First-principles data

At the AM05 level, LiYRhSb in F-43m, No. 216 shows a calculated smallest direct gap of 1.177 eV.

At the rev-vdW-DF2 level, Ga2STe2 in C2/m shows a calculated band gap of 0.73 eV.

At the r2SCAN level, uranium diarsenide in Pnma, No. 62 (+3.6% equibiaxial strain in (100), other strain components zero) shows a net magnetic moment of 0.67 μB per atom.

At the LDA level, Hf4WN4 in I4/m, No. 87 (+1.2% (100) biaxial strain) shows a density of states within about 0.2 eV of the Fermi level of 0.191 states/eV per atom.

At the PBEsol level, inverse Heusler Fe2CoSi in F-43m, No. 216 shows a calculated band gap of 0.00 eV.

At the HSE06 level, Mg2Pb3Se3S2 in Imm2, No. 44 shows a calculated smallest direct gap of 1.426 eV.

According to HSE06, tungsten diarsenide in C2/m, No. 12 (+2.4% equibiaxial strain in (100), other strain components zero) has a density of states within about 0.2 eV of the Fermi level of 0.252 states/eV per atom.

At the RPA@r2SCAN level, VFe4AlSi2 in R3m, No. 160 (ordered, space group R3m, 50% unlike pairs) shows an energy relative to the R-3m order with 100% unlike pairs of 31.70 meV/atom.